Simulation summary

orthorhombic CoMnSi
functional: the RPA on formation and cohesion (on r2SCAN's orbitals)
RPA cohesive energy: 4.12 eV atom⁻¹

CaIn in Pm-3m
functional: the RPA on formation and cohesion (on r2SCAN's orbitals)
RPA cohesive energy: 2.45 eV atom⁻¹

CaSc2H7 in I4/mmm
functional: the RPA on formation and cohesion (on r2SCAN's orbitals)
RPA cohesive energy: 3.16 eV atom⁻¹
random-phase-approximation (RPA) formation energy: -0.59 eV atom⁻¹

As₂O₉Sr₃Zn in P3̄m1, trigonal
functional: the RPA on formation and cohesion (on r2SCAN's orbitals)
RPA cohesive energy: 4.53 eV atom⁻¹

BaIO₂Sb in Cmcm, orthorhombic
functional: the RPA on formation and cohesion (on r2SCAN's orbitals)
RPA cohesive energy: 4.22 eV atom⁻¹
random-phase-approximation (RPA) formation energy: -2.10 eV atom⁻¹

β-BLi₃N₂
functional: the RPA on formation and cohesion (on r2SCAN's orbitals)
RPA cohesive energy: 4.16 eV atom⁻¹
random-phase-approximation (RPA) formation energy: -0.92 eV atom⁻¹
measured: BLi3N2 (phase not stated): formation enthalpy = -534.5 kJ/mol (298 K, oxide melt solution calorimetry)

Ti4H5 in P-42m
functional: the RPA on formation and cohesion (on r2SCAN's orbitals)
RPA cohesive energy: 3.71 eV atom⁻¹

Co2HfAl in Fm-3m
functional: the RPA on formation and cohesion (on r2SCAN's orbitals)
RPA cohesive energy: 4.95 eV atom⁻¹

zinc-blende GeSi
functional: the RPA on formation and cohesion (on r2SCAN's orbitals)
RPA cohesive energy: 4.16 eV atom⁻¹
random-phase-approximation (RPA) formation energy: 0.003 eV atom⁻¹

Fe₃Ni₂ in P4/mmm, tetragonal
functional: the RPA on formation and cohesion (on r2SCAN's orbitals)
RPA cohesive energy: 4.29 eV atom⁻¹
random-phase-approximation (RPA) formation energy: -0.059 eV atom⁻¹

TaCoNi2 in Amm2
functional: the RPA on formation and cohesion (on r2SCAN's orbitals)
RPA cohesive energy: 5.45 eV atom⁻¹

AlPS₄ in P4̄2c, tetragonal
functional: the RPA on formation and cohesion (on r2SCAN's orbitals)
RPA cohesive energy: 3.64 eV atom⁻¹
random-phase-approximation (RPA) formation energy: -0.73 eV atom⁻¹

OsTi₃ in Fm3̄m, cubic
functional: the RPA on formation and cohesion (on r2SCAN's orbitals)
RPA cohesive energy: 5.87 eV atom⁻¹

H₆Hf₂Li in Immm, orthorhombic
functional: the RPA on formation and cohesion (on r2SCAN's orbitals)
RPA cohesive energy: 3.53 eV atom⁻¹
random-phase-approximation (RPA) formation energy: -0.42 eV atom⁻¹

O₇Sc₂Ti₂ in C2/m, monoclinic
functional: the RPA on formation and cohesion (on r2SCAN's orbitals)
RPA cohesive energy: 6.59 eV atom⁻¹

CoFe₃Ga in R3̄m, rhombohedral
functional: the RPA on formation and cohesion (on r2SCAN's orbitals)
RPA cohesive energy: 4.03 eV atom⁻¹

Co8Ni in I4/mmm
functional: the RPA on formation and cohesion (on r2SCAN's orbitals)
RPA cohesive energy: 4.11 eV atom⁻¹

HSi in P3̄m1, trigonal
functional: the RPA on formation and cohesion (on r2SCAN's orbitals)
RPA cohesive energy: 3.34 eV atom⁻¹
random-phase-approximation (RPA) formation energy: 0.06 eV atom⁻¹

double perovskite Ba₂MgO₆W in Fm3̄m, cubic
functional: the RPA on formation and cohesion (on r2SCAN's orbitals)
RPA cohesive energy: 5.81 eV atom⁻¹
random-phase-approximation (RPA) formation energy: -3.00 eV atom⁻¹

Cu₃TaTe₄ in P4̄3m, cubic
functional: the RPA on formation and cohesion (on r2SCAN's orbitals)
RPA cohesive energy: 3.68 eV atom⁻¹
random-phase-approximation (RPA) formation energy: -0.34 eV atom⁻¹

Pd5Au7 in C2/m
functional: the RPA on formation and cohesion (on r2SCAN's orbitals)
RPA cohesive energy: 3.47 eV atom⁻¹
random-phase-approximation (RPA) formation energy: -0.06 eV atom⁻¹

As₂BaMgSr in Cmc2₁, orthorhombic
functional: the RPA on formation and cohesion (on r2SCAN's orbitals)
RPA cohesive energy: 3.33 eV atom⁻¹
random-phase-approximation (RPA) formation energy: -1.26 eV atom⁻¹

AlN₃SiSr in P2₁, monoclinic
functional: the RPA on formation and cohesion (on r2SCAN's orbitals)
RPA cohesive energy: 5.33 eV atom⁻¹
random-phase-approximation (RPA) formation energy: -1.41 eV atom⁻¹

protoenstatite (MgO₃Si)
functional: the RPA on formation and cohesion (on r2SCAN's orbitals)
RPA cohesive energy: 5.77 eV atom⁻¹
random-phase-approximation (RPA) formation energy: -3.13 eV atom⁻¹
measured: formation enthalpy = -3087.9 kJ/mol for Mg2Si2O6, or -3.2004 eV/atom (protoenstatite, 298 K)

Na₆O₆Te in R3̄, rhombohedral
functional: the RPA on formation and cohesion (on r2SCAN's orbitals)
RPA cohesive energy: 3.49 eV atom⁻¹
random-phase-approximation (RPA) formation energy: -1.72 eV atom⁻¹

Ga₂MgN₄Pb in I4̄2m, tetragonal
functional: the RPA on formation and cohesion (on r2SCAN's orbitals)
RPA cohesive energy: 3.87 eV atom⁻¹
random-phase-approximation (RPA) formation energy: -0.254 eV atom⁻¹

antifluorite Na2S in Fm-3m
functional: the RPA on formation and cohesion (on r2SCAN's orbitals)
RPA cohesive energy: 2.91 eV atom⁻¹
random-phase-approximation (RPA) formation energy: -1.33 eV atom⁻¹
measured: cohesive energy = 2.94 eV per atom (heats of formation), formation enthalpy = -372 kJ/mol (cubic, 298 K)

B1 SSr
functional: the RPA on formation and cohesion (on r2SCAN's orbitals)
RPA cohesive energy: 4.61 eV atom⁻¹
random-phase-approximation (RPA) formation energy: -2.48 eV atom⁻¹
measured: cohesive energy = 218.4 kcal/mol (experimental atomization energy per formula unit), formation enthalpy = -472.4 kJ/mol (298 K)

pyrochlore Cd₂Nb₂O₇
functional: the RPA on formation and cohesion (on r2SCAN's orbitals)
RPA cohesive energy: 5.28 eV atom⁻¹
random-phase-approximation (RPA) formation energy: -2.26 eV atom⁻¹

CaMg2N2 in P-3m1
functional: the RPA on formation and cohesion (on r2SCAN's orbitals)
RPA cohesive energy: 3.72 eV atom⁻¹
random-phase-approximation (RPA) formation energy: -0.95 eV atom⁻¹

Ca7Ge3N2 in Cmmm
functional: the RPA on formation and cohesion (on r2SCAN's orbitals)
RPA cohesive energy: 3.40 eV atom⁻¹
random-phase-approximation (RPA) formation energy: -0.73 eV atom⁻¹

Ti4AlSi7 in I-4m2
functional: the RPA on formation and cohesion (on r2SCAN's orbitals)
RPA cohesive energy: 4.89 eV atom⁻¹